Calculated properties

interstitial F at the Σ11 (113)[1-10] symmetric tilt grain boundary in fluorite CoSi2 (1.07 solutes per nm² of boundary) was studied in r2SCAN meta-GGA (remark: not checked against measurements), where its segregation energy from the same sort of site in bulk CoSi2 (negative if bound) (most stable site) equals -2.79 eV.